[RPBE//r²SCAN+rVV10] initially bare GaAs(110), after adsorbing 4.4 F per nm², removal of one surface atom as GaF3(g), 1.35 nm² cell (remark: not checked against measurements; a rebuilt layer, which a real surface needn't reach; an upper bound): lowest removal energy found among the sites, with any ligands supplied by the surface = 2.35 eV
[HSE06//r²SCAN+rVV10] InGaZnO4 (amorphous, initially bare) after HCl adsorption to a surface coverage of 7.7 per square nanometer, removal of one surface atom as ZnCl2(g), surface area of 1.16 nm² per cell (remark: not checked against measurements; a rebuilt layer, which a real surface needn't reach; an upper bound; one patch of a glass that a learned potential made): lowest removal energy found among the sites, with any ligands supplied by the surface = 1.39 eV